Simulation summary

Task: estimate the optB88-vdW//r²SCAN+rVV10 result for tricarbonyl(trimethylenemethane)ruthenium adsorbed on a full inhibitor layer of butylphosphonic acid (bound by BuPO3H2 → PC4H10O3* + ½ H2; 5.4 per nm²) on bare Cu(111) surface (cell footprint 1.48 nm²) (remark: not checked against measurements).
Answer: molecular adsorption energy (negative if bound) -0.49 eV

Q: What does rev-vdW-DF2//r²SCAN+rVV10 give for MoCl5 adsorbed on a full inhibitor layer of acetic acid (bound by AcOH → C2H3O* + O* + ½ H2; 3.9 per nm²) on bare Mo(110) surface (cell footprint 1.54 nm²) (remark: not checked against measurements)?
A: The molecular adsorption energy (negative if bound) is -1.78 eV.

Task: estimate the optB88-vdW//r²SCAN+rVV10 result for Mo(CO)6 adsorbed on a full inhibitor layer of pivalic acid (bound by tBuCOOH + OH* → C5H9O2* + H2O; 2.8 per nm²), less one molecule per cell, on amorphous SiO2 with 4.1 OH per nm² (1.45 nm² cell) (remark: not checked against measurements; one patch of a glass that a learned potential made; the slab has a lower form).
Answer: molecular adsorption energy (negative if bound) -0.92 eV

Q: What does rev-vdW-DF2//r²SCAN+rVV10 give for (dimethylamino)trimethylsilane adsorbed on Co(0001), with a full layer of H in fcc hollows (0.84 nm² cell) (remark: not checked against measurements)?
A: The molecular adsorption energy (negative if bound) is -0.58 eV.

Q: What does rev-vdW-DF2//r²SCAN+rVV10 give for methanethiol adsorbed on bare Ru(0001) surface (cell footprint 1.01 nm²) (remark: this method missed its lab check on desorption)?
A: The molecular adsorption energy (negative if bound) is -1.57 eV.

Task: estimate the ωB97M-V//r²SCAN+rVV10 result for tris(dimethylamino)(methyl)silane adsorbed on amorphous HfO2 surface bearing 6.7 OH groups per nm² (cell footprint 1.19 nm²) (remark: not checked against measurements; one patch of a glass that a learned potential made).
Answer: molecular adsorption energy (negative if bound) -1.24 eV

Q: What does ωB97M-V//r²SCAN+rVV10 give for bis(ethylcyclopentadienyl)ruthenium adsorbed on a full inhibitor layer of aniline (bound by aniline + OH* → C6H6N* + H2O; 3.9 per nm²), less one molecule per cell, on amorphous Ta2O5 surface bearing 4.7 OH groups per nm² (cell footprint 1.27 nm²) (remark: not checked against measurements; crowded by its periodic images; one patch of a glass that a learned potential made; the slab has a lower form)?
A: The molecular adsorption energy (negative if bound) is -0.84 eV.

Q: What does r²SCAN+rVV10 give for bis(ethylbenzene)molybdenum adsorbed on a full inhibitor layer of acetylacetone (enol) (bound by Hacac → C5H7O2* + ½ H2; 2.7 per nm²) on bare W(110) surface (cell footprint 1.48 nm²) (remark: not checked against measurements)?
A: The molecular adsorption energy (negative if bound) is -0.76 eV.

Q: What does r²SCAN+rVV10 give for MoOF4 adsorbed on a full inhibitor layer of aniline (bound by aniline → C6H6N* + ½ H2; 4.5 per nm²) on TiN(100) (clean surface) (cell footprint 1.78 nm²) (remark: not checked against measurements; the adsorbed precursor is ionized, so this holds only at about one per cell)?
A: The molecular adsorption energy (negative if bound) is -0.88 eV.

Q: What does ωB97M-V//r²SCAN+rVV10 give for RuO4 adsorbed on amorphous Al2O3 surface bearing 7.2 OH groups per nm² (cell footprint 1.11 nm²) (remark: not checked against measurements; includes a surface proton's move; one patch of a glass that a learned potential made; the slab has a lower form)?
A: The molecular adsorption energy (negative if bound) is -0.84 eV.

Task: estimate the HSE06-D3(BJ)//r²SCAN+rVV10 result for MoCl5 adsorbed on a full inhibitor layer of aniline (bound by aniline + OH* → C6H6N* + H2O; 2.7 per nm²), less one molecule per cell, on amorphous TiO2 surface bearing 4.1 OH groups per nm² (cell footprint 1.46 nm²) (remark: not checked against measurements; one patch of a glass that a learned potential made).
Answer: molecular adsorption energy (negative if bound) -2.02 eV

Q: What does r²SCAN+rVV10 give for MoO2Cl2 adsorbed on wz-CoO(0001) with 5.7 bridging OH nm⁻², as a model of the native oxide on cobalt (cell footprint 1.40 nm²) (remark: not checked against measurements; includes a rearrangement of the surface)?
A: The molecular adsorption energy (negative if bound) is -3.09 eV.

Q: What does rev-vdW-DF2//r²SCAN+rVV10 give for MoOF4 adsorbed on amorphous Si3N4 film surface with NH2 and NH site densities of 4.3 and 4.3 nm⁻², respectively (cell footprint 1.16 nm²) (remark: not checked against measurements; an electron probably moves on adsorption; one patch of a glass that a learned potential made; the slab has a lower form)?
A: The molecular adsorption energy (negative if bound) is -1.34 eV.

Q: What does rev-vdW-DF2//r²SCAN+rVV10 give for ethanol adsorbed on hydroxylated m-ZrO2(-111) slab carrying 4.5 bridging OH per nm² (cell footprint 1.33 nm²) (remark: not checked against measurements; includes a rearrangement of the surface)?
A: The molecular adsorption energy (negative if bound) is -1.24 eV.

Task: estimate the r²SCAN+rVV10 result for trimethoxy(propyl)silane adsorbed on a-MoO3 with 4.1 OH/nm² (Mo native oxide model) (cell footprint 1.46 nm²) (remark: not checked against measurements; one patch of a glass that a learned potential made).
Answer: molecular adsorption energy (negative if bound) -1.10 eV